Simulation summary

Q: What does r2SCAN on r2SCAN+rVV10 geometries give for an F atom (in F5W; bonded to W) of the adsorbed product of the step O-H* + WF6 → O-WF5* + HF on hydroxyl-covered β-Ga2O3(010) slab with 5.8 terminal and 5.8 bridging OH per nm² of surface (coverage 0.73 × 10¹⁴ cm⁻²) (remark: the product may have lower forms; less sure, as electrons probably drifted into a level that the hole pulls down)?
A: The final-state partial charge on F from Bader analysis, including the charge of the core hole is 0.05 e and the gain in QTAIM electron population of the adsorbate due to the core hole (exaggerates the charge transfer) is 0.28.